First-principles data

[r2SCAN+U] CrHg2O5 in P-1: calculated VBM–CBM gap = 1.75 eV
[HSE] delafossite copper scandium oxide in R-3m: net magnetic moment μ = 0.00 μB/atom
[r2SCAN with spin-orbit coupling] KTaO3 in Pm-3m: spin-orbit split-off energy Δ_SO (r2SCAN) = 0.018 eV, VBM spin splitting (r2SCAN) = 0.000 meV, valence-band-edge Rashba constant calculated with r²SCAN = 0.00 eV Å, conduction-band split-off energy (r2SCAN) = 0.435 eV, conduction-band-edge spin splitting calculated with r²SCAN = 0.000 meV
[VASP (HSE06)] CN on the Si face of 3C-SiC(111) at +1% strain: ionisation potential = 11.2 eV, E_vac − E_CBM = 9.04 eV
[r²SCAN] cubic Laves phase SrPd2 in Fd-3m, (331) surface: work function Φ = 2.95 eV
[r²SCAN] Ru2GdGeC in Cmcm: E_f = -0.53 eV per atom
[r2SCAN, with faces that a learned potential relaxed and DFT didn't] BiSF in I4/m: energy of formation of a 5 nm nanocrystal based on surface slabs optimised with an ML potential instead of DFT = -1.266 eV per atom
[r²SCAN] Sr3WN4 in Pbca: crystallographic density D_x = 5.61 g cm⁻³, signed distance to the hull of all other phases (positive above) = -81 meV/atom, crystal binding energy relative to isolated atoms = 5.24 eV per atom
[r2SCAN+rVV10] ThSbTe in P4/nmm, (001) surface: surface energy per unit area = 0.52 J/m^2
[r2SCAN+rVV10] Bi2Pd3Cs (001) in I4mm, another cut: surface energy per unit area = 0.58 J/m^2
[r²SCAN] CuLaO3 in R-3c: E_f = -2.27 eV per atom
[GGA-PBEsol] C-face 3C-SiC(111) terminated with 2/3 ML CN and 1/3 ML Cl (remark: counted from the hydrogen-terminated face): Δ(surface stress) = -2.51 N/m
[r²SCAN] AlYSi in Cmcm: net magnetic moment μ = 0.00 μB/atom
[our DFT code (r2SCAN)] WS2, doped with 10^20.7 cm⁻³ Ta, grown at 1100 °C with anion share 0.6 (remark: in holes, at the solubility limit): log₁₀(doping limit/cm⁻³) = 20.82
[r2SCAN+rVV10] Cd2Br3 in P-3m1: volume per atom = 32.0 Å³/atom
[VASP (PBEsol with hybrid band edges)] Ta-doped MoS2 (10^15.7 cm⁻³) grown at 400 °C with an anion share of 1: log10 hole carrier concentration (cm-3) = 15.46, log₁₀ solid solubility (cm⁻³) = 19.25, chemical-potential supersaturation = -0.809 eV